SrAu4In in #216, K_{Sr} center, 25% K by r²SCAN => extinction coefficient at 193 nm 1.484
wolframite-type iron vanadate in #13, (001) facet, 7.1 Å film by HISS (remark: not the ground state) => computed bandgap 2.89 eV; vs experiment: bulk FeVO4 (phase I, P-1): band gap = 2.1 eV
MgZnPbMnO6 in #146 by PBEsol+SOC => magnetic moment 0.30 μ_B/atom
Sr2Rh2Ga3 in #12, Ru_{Rh} center, 1 in 8 by r²SCAN => substitutional energy 1.05 eV
Ag3I2ClBr6 in C2/m by r²SCAN+D3(BJ) (remark: doubtful: it includes the strain energy of another functional's geometry) => ΔE_f -0.43 eV atom⁻¹
Ba4IrCuZn2 in #187, neutral V_{Cu} center, 32-atom cell by r²SCAN => average outward displacement of the defect's nearest neighbors 0.185 Å, maximum host-atom displacement 0.185 Å
LaPdSn2 in #63, (100) facet, 11.2 Å film by HSE => computed bandgap 0.00 eV
NiAgCu2 in #166, (11-20) facet, 5.2 Å film by GGA-PBEsol => surface energy per unit area 1.67 J/m^2
CsPdBr3 in C2/c, (110) surface, 6.3 Å film by GGA-PBEsol => conduction band minimum below the vacuum level 3.94 eV
CeH2P2O6 in P-3m1, sheet, 1 layer by GGA-PBEsol => IP 6.66 eV
Ti2Cr2AlC3 in P63/mmc, Hf substituting for Ti, 8.33% Hf by r²SCAN => DOS within ~0.4 eV of E_F 0.396 states/eV per atom, degree of spin polarisation around E_F 29.72 %, M_tot per cell 21.95 μB, largest atomic spin magnetic moment 1.993 μB
Cs2MoBr6 in Fm-3m by PBEsol+DMFT => maximum long-time d-shell magnetic moment in the paramagnetic phase 1.916 μB, instantaneous d-shell moment (maximum over sites) 2.344 μB
Ga2BiSbS4 in P2/m by HSE (remark: doubtful: it includes the strain energy of another functional's geometry) => excess enthalpy over a mechanical mixture of R-3m GaBiS2 and R-3m GaSbS2 3.965 meV atom⁻¹
Hg2Zn5Se7 in #44, Sb_{Hg} center, 1 in 4 by GGA-PBEsol => substitutional energy 1.71 eV
MgTa2O6 in P42/mnm, Zr substituting for Ta, 1 in 8 by PET-OMat-S (machine-learned potential) => substitutional energy 0.62 eV
Nb13Rh3 in #38, Pd_{Rh} center (next to 11 Nb and 3 Rh), 1 in 6 by r²SCAN+D3(BJ)-ATM => DOS within ~0.4 eV of E_F 0.806 states/eV per atom
CuMn2Ge2 in #51, neutral C_{i} center, 30-atom cell, from the pure elements by GGA-PBEsol => ΔE_f 1.77 eV
Ti4Au4AlIn3 in Imm2 by r²SCAN (remark: doubtful: the average over energy may be far from the value at the Fermi level itself, and can even change the other way) => DOS within ~0.4 eV of E_F 0.808 states/eV per atom
BaCuAs in #198 by GGA-PBEsol => bulk modulus B 53 GPa
KBiSSe in #160, (11-20) facet, 6.2 Å film by rMS-RPBEl => computed bandgap 1.36 eV
NaBaTa2O6 in #65, neutral Na_{Ta} center, 30-atom cell, from the pure elements by r²SCAN => ΔE_f 4.19 eV
Sn2SiGe5C2 in Cm by PET-OMAD-S (machine-learned potential) => isotropic aggregate V_P 4.949 km s⁻¹, polycrystalline transverse sound velocity 2.647 km s⁻¹, Debye temperature (elastic) 328.2 K
Ti3Se5 in #2, neutral V_{Ti} center (site 4 of 4), 32-atom cell, Ti-rich by r²SCAN-L (remark: doubtful: it includes the strain energy of another functional's geometry) => ΔE_f 3.24 eV
Sr2Pd2Zn3 in #12 by HSEsol => computed bandgap 0.00 eV